r²SCAN gives MgAl10O16 (#160) a bulk elastic modulus of 208 GPa.

r²SCAN+rVV10 predicts that BaMgSe2 (Pnma) has a bulk elastic modulus of 46 GPa.

r²SCAN+U gives MnRhZrO5 (#9) a total magnetic moment per atom of 0.0 μB/atom.

r²SCAN gives VFe3Al4 (#139) a formation energy of -0.2 eV per atom.